We ran DFT-LDA on a neutral Sb-on-As antisite defect in Al2AsSb (P-4m2) (32-atom host supercell, chemical potentials taken from the elemental phases) (remark: doubtful: it includes the strain energy of another functional's geometry) and found that its E_f is 0.39 eV.
When a ThRu2B2(001) slab (Fddd) (thickness t = 10.0 Å) is calculated with DFT (PBEsol), the density of electronic states g(E) within roughly 0.2 eV on either side of the Fermi level is 0.391 states/eV per atom.
When Si is calculated with r2SCAN meta-GGA, the highest zone-center phonon frequency of the computed cell is 518.0 1/cm.
When ScInGa2Al4O12 (Pm) is calculated with DFT (PBEsol), the ΔH_f is -2.62 eV atom⁻¹.
When an Ag-on-Cu substitution in CoCuSi4 (R-3m) (1/4 substitution) is calculated with PET-OMat-S (machine-learned potential), the energy of substitution is 1.30 eV.
We ran r2SCAN meta-GGA on the (110) surface of CrB4 (Immm) (9.7 Å film) (remark: doubtful) and found that its density of electronic states g(E) within roughly 0.2 eV on either side of the Fermi level is 0.306 states/eV per atom.
When a Hf-on-Nb substitution in TaNbC2 (P-3m1) (1/8 substitution) is calculated with DFT (PBE), the cell parameter a is 3.716 angstrom, the c is 8.888 angstrom, the ⟨d⟩ from the doped site to its 5 NNs is 2.221 angstrom and the relative change in volume per atom is 0.665 %.
We ran DFT (PBE) on Sr2CoNiO5 (P4/mmm) and found that its density of electronic states g(E) within roughly 0.4 eV on either side of the Fermi level is 0.699 states/eV per atom, its spin polarization near the Fermi level is -75.71 % and its largest atomic spin magnetic moment is 2.276 μB.
We ran DFT-LDA on a Cu-on-Co substitution in orthorhombic CoP (1/16 substitution) and found that its density of electronic states g(E) within roughly 0.4 eV on either side of the Fermi level is 0.515 states/eV per atom.
When CdPb3Sn2S6 (Pm) is calculated with r2SCAN0 (remark: doubtful: it includes the strain energy of another functional's geometry), the alloy formation enthalpy from the P21/m parent compounds Pb2SnS3 and Cd2SnS3 is 21.19 meV atom⁻¹.
We ran DFT-LDA on a rutile TiO2(100) slab (P4_2/mnm) (thickness t = 9.2 Å) and found that its calculated minimum vertical band gap is 2.319 eV. Experimentally, bulk TiO2 (rutile, P42/mnm) has a smallest direct gap of 3.2 eV.
When Lu2S3 (R-3c) is calculated with DFT (PBEsol), the ΔH_f is -2.03 eV atom⁻¹.
We ran HSE06@PBE on a monoclinic ZrO2(001) slab (P2_1/c) (thickness t = 10.4 Å) and found that its valence band maximum below the vacuum level is 8.25 eV.
When Sn3PbSe3S (P4/mmm) is calculated with DFT (PBEsol), the average volume per atom is 26.2 Å^3/atom.
We ran DFT (PBE) on a Li2ClI(11-20) slab (R-3m) (thickness t = 10.0 Å) and found that its average nearest-neighbour interatomic distance is 2.547 angstrom, its separation of the film's two opposite outermost atomic planes is 8.727 angstrom and its minimum distance between any two atoms is 2.429 angstrom.
We ran HSE06@PBE on a Ca2SbCl(11-20) slab (P3m1) (thickness t = 11.4 Å) and found that its calculated E_gap is 1.85 eV.
When the (110) surface of SnS (Pnma) (3.8 Å film) is calculated with WC, the valence band maximum below the vacuum level is 5.08 eV. Measurements on SnS (Pnma) find an ionisation energy of 4.71 eV (single crystal, 300 K, XPS).
When P substituting for N (site 2 of 3) in HfTiNbN3 (C2) (1 in 15) is calculated with DFT (PBEsol), the cell parameter a is 5.422 angstrom, the b-axis length is 9.383 angstrom, the c is 3.137 angstrom, the ⟨d⟩ from the doped site to its 6 NNs is 2.380 angstrom and the relative change in volume per atom is 3.597 %.
We ran DFT (PBE) on a neutral Se-on-Te antisite defect in a sheet of InGaSeTe (supercell of 36 atoms) (remark: doubtful) and found that its conduction band minimum below the vacuum level is 4.60 eV.
When a neutral vacant Al site (site 1 of 4) in Au4Al5Zn3 (P-42m) (24-atom host supercell, chemical potentials taken from the elemental phases) is calculated with DFT (PBE), the E_f is 1.42 eV.
When a Co-on-Ag substitution in AgCrSe2 (R3m) ((0001)-oriented, in-plane biaxial strain of +1%, 1 of 7 sites doped) is calculated with AM05, the M_tot per cell is 23 μB and the largest atomic spin magnetic moment is 3.272 μB.
We ran SevenNet-l3i5 (machine-learned potential) on a monoclinic CoGe(100) slab (thickness t = 17.1 Å) and found that its specific surface energy is 1.60 J/m².
We ran DFT (PBE) on CaHgAs (P-62m) and found that its density of electronic states g(E) within roughly 0.4 eV on either side of the Fermi level is 0.379 states/eV per atom.
We ran HSE06 hybrid DFT on ZrBeSi (P6_3/mmc) and found that its calculated E_gap is 0.00 eV.
We ran DFT (PBEsol) on a beta-Y2Si2O7(110) slab (thickness t = 16.1 Å) and found that its valence band maximum below the vacuum level is 6.41 eV.
We ran RPBE on a neutral Si vacancy in B20 NiSi (P213) (32-atom cell, Si-rich) (remark: doubtful: it includes the strain energy of another functional's geometry) and found that its E_f is -0.55 eV.
When Ge8SSe5Te2 (Pm) is calculated with optB88-vdW, the ΔH_f is -0.26 eV atom⁻¹.
When a rock-salt MgSe(110) slab (Fm-3m) (thickness t = 5.8 Å) is calculated with HSE06 hybrid DFT, the calculated E_gap is 0.91 eV. Experimentally, bulk MgSe (zincblende, F-43m) has a band gap of 4.0 eV.
When Hf2ZrNbO8 (C222) is calculated with DFT (PBE), the density of electronic states g(E) within roughly 0.4 eV on either side of the Fermi level is 0.322 states/eV per atom.
We ran PBE+U on BaSrZrTiO6 (F-43m) (remark: doubtful) and found that its harmonic average of the effective mass of holes over crystal directions is 1.239 m_0.
We ran PET-OMAD-S (machine-learned potential) on a TlGaTe2(100) slab (I4/mcm) (thickness t = 4.2 Å) and found that its specific surface energy is 0.21 J/m².
We ran r2SCAN meta-GGA on YMn6Sn2Si2Ge2 (P6/mmm) and found that its density of electronic states g(E) within roughly 0.4 eV on either side of the Fermi level is 0.462 states/eV per atom, its spin polarization near the Fermi level is -18.23 % and its largest atomic spin magnetic moment is 2.525 μB.